lone iridium adatom at a B step on Ir(111) whose edge has zinc in every second site by transition-state theory on RPBE with r²SCAN+rVV10's prefactor (remark: the same calculation in r2SCAN+rVV10 missed its lab check on barriers; the adatom is metastable, as it's lower once it enters or rearranges the surface; the added element's arrangement is assumed) => per-path rate constant for interlayer hopping down the step at 25 °C 2.6e-05 s⁻¹, per-path rate constant for interlayer hopping down the step at 100 °C 0.064 s⁻¹, per-path rate constant for interlayer hopping down the step at 250 °C 460 s⁻¹, per-path rate constant for interlayer hopping down the step at 400 °C 64000 s⁻¹
isolated Mo adatom at an Ru-alloyed close-packed step edge on Mo(110) (Ru in alternate edge sites) by transition-state theory on PBEsol with r²SCAN+rVV10's prefactor (remark: the same calculation in r2SCAN+rVV10 missed its lab check on barriers; the added element's arrangement is assumed) => per-path rate constant for interlayer hopping down the step at 25 °C 2.3e-08 s⁻¹, per-path rate constant for interlayer hopping down the step at 100 °C 0.00024 s⁻¹, per-path rate constant for interlayer hopping down the step at 250 °C 9.3 s⁻¹, per-path rate constant for interlayer hopping down the step at 400 °C 3200 s⁻¹
a single Ru adatom at a B step (with a triangular microfacet) of fcc Co(111) by transition-state theory on RPBE (remark: the same calculation in r2SCAN+rVV10 missed its lab check on barriers) => per-path rate constant for interlayer hopping down the step at 25 °C 0.0011 s⁻¹, per-path rate constant for interlayer hopping down the step at 100 °C 1.3 s⁻¹, per-path rate constant for interlayer hopping down the step at 250 °C 4000 s⁻¹, per-path rate constant for interlayer hopping down the step at 400 °C 350000 s⁻¹
single Cu atom adsorbed at the B step edge (triangular microfacet) of Au(111) by transition-state theory on PBEsol with r²SCAN+rVV10's prefactor (remark: the same calculation in r2SCAN+rVV10 missed its lab check on barriers) => per-path rate constant for interlayer hopping down the step at 25 °C 180000 s⁻¹, per-path rate constant for interlayer hopping down the step at 100 °C 5.1e+06 s⁻¹, per-path rate constant for interlayer hopping down the step at 250 °C 2.2e+08 s⁻¹, per-path rate constant for interlayer hopping down the step at 400 °C 1.8e+09 s⁻¹
isolated Cu adatom at an Ta-alloyed close-packed step edge on Cu(100) (Ta in alternate edge sites) by transition-state theory on RPBE with PBEsol's prefactor (remark: the same calculation in r2SCAN+rVV10 missed its lab check on barriers; the added element's arrangement is assumed) => per-path rate constant for interlayer hopping down the step at 25 °C 48000 s⁻¹, per-path rate constant for interlayer hopping down the step at 100 °C 1.9e+06 s⁻¹, per-path rate constant for interlayer hopping down the step at 250 °C 1.2e+08 s⁻¹, per-path rate constant for interlayer hopping down the step at 400 °C 1.2e+09 s⁻¹
lone rhodium adatom at a B step on Rh(111) whose edge has cobalt in every second site by transition-state theory on PBEsol (remark: the same calculation in r2SCAN+rVV10 missed its lab check on barriers; the added element's arrangement is assumed) => per-path rate constant for interlayer hopping down the step at 25 °C 2900 s⁻¹, per-path rate constant for interlayer hopping down the step at 100 °C 170000 s⁻¹, per-path rate constant for interlayer hopping down the step at 250 °C 1.8e+07 s⁻¹, per-path rate constant for interlayer hopping down the step at 400 °C 2.3e+08 s⁻¹
single Al adatom at a B-type step on Al(111) by transition-state theory on RPBE with r²SCAN+rVV10's prefactor (remark: the same calculation in r2SCAN+rVV10 missed its lab check on barriers) => per-path rate constant for interlayer hopping down the step at 25 °C 3.3e+10 s⁻¹, per-path rate constant for interlayer hopping down the step at 100 °C 7.7e+10 s⁻¹
single Al adatom at an A step (with a square microfacet) of Ru(0001) by transition-state theory on PBEsol (remark: the same calculation in r2SCAN+rVV10 missed its lab check on barriers) => per-path rate constant for interlayer hopping down the step at 25 °C 4.5e+06 s⁻¹, per-path rate constant for interlayer hopping down the step at 100 °C 7e+07 s⁻¹, per-path rate constant for interlayer hopping down the step at 250 °C 1.6e+09 s⁻¹, per-path rate constant for interlayer hopping down the step at 400 °C 9e+09 s⁻¹
a single Co adatom at an A step (with a square microfacet) of Ni(111) by transition-state theory on RPBE (remark: the same calculation in r2SCAN+rVV10 missed its lab check on barriers) => per-path rate constant for interlayer hopping down the step at 25 °C 1100 s⁻¹, per-path rate constant for interlayer hopping down the step at 100 °C 85000 s⁻¹, per-path rate constant for interlayer hopping down the step at 250 °C 1.2e+07 s⁻¹, per-path rate constant for interlayer hopping down the step at 400 °C 1.8e+08 s⁻¹
isolated Cu adatom at a close-packed step edge of Ag(100) by transition-state theory on RPBE with r²SCAN+rVV10's prefactor (remark: the same calculation in r2SCAN+rVV10 missed its lab check on barriers) => per-path rate constant for interlayer hopping down the step at 25 °C 260 s⁻¹, per-path rate constant for interlayer hopping down the step at 100 °C 29000 s⁻¹, per-path rate constant for interlayer hopping down the step at 250 °C 6.1e+06 s⁻¹, per-path rate constant for interlayer hopping down the step at 400 °C 1.2e+08 s⁻¹
single Cu adatom at an A step (with a square microfacet) of Pt(111) by transition-state theory on RPBE with PBEsol's prefactor (remark: the same calculation in r2SCAN+rVV10 missed its lab check on barriers) => per-path rate constant for interlayer hopping down the step at 25 °C 3.9e+08 s⁻¹, per-path rate constant for interlayer hopping down the step at 100 °C 2.3e+09 s⁻¹, per-path rate constant for interlayer hopping down the step at 250 °C 1.7e+10 s⁻¹, per-path rate constant for interlayer hopping down the step at 400 °C 5.1e+10 s⁻¹
isolated Ir adatom at a close-packed step edge of W(110) by transition-state theory on RPBE with r²SCAN+rVV10's prefactor (remark: the same calculation in r2SCAN+rVV10 missed its lab check on barriers) => per-path rate constant for interlayer hopping down the step at 25 °C 1.1e-06 s⁻¹, per-path rate constant for interlayer hopping down the step at 100 °C 0.0046 s⁻¹, per-path rate constant for interlayer hopping down the step at 250 °C 61 s⁻¹, per-path rate constant for interlayer hopping down the step at 400 °C 12000 s⁻¹